DFT results

| Formula | Symmetry | Case | Method | Remark | Highest-frequency Γ mode without LO–TO splitting [1/cm] |
|---|---|---|---|---|---|
| BaAl2HfO6 | P4/mmm | at 6 GPa | DFT (PBE) | without LO-TO splitting | 879 |